Computed values

## InGaZnO4 (amorphous, low density, 5.24 g/cm³), O atom (neighbours Zn at 1.96 Å (which has 4 O), Zn at 1.98 Å (4 O), In at 2.19 Å (6 O), In at 2.22 Å (4 O); 2.51 Å from the defect) at an O vacancy (charge 0; the missing O was bonded to 2 In and 1 Zn; nearest metals In at 1.6 Å, In at 1.7 Å, Zn at 2.2 Å, Ga at 3.2 Å and Zn at 3.3 Å), 1 eV smearing, energy calibration from the experimental ZnO peak position
r2SCAN with half a core hole results
remark: not checked against measurements; a learned potential made the glass
cross section at the 1st of 3 maxima in the O K-edge NEXAFS spectrum: 1.13 Mb
O K-edge XANES peak height (absolute cross section, 2nd of 3 peaks): 0.95 Mb
σ_peak (O K-edge XAS, peak 3 of 3): 0.81 Mb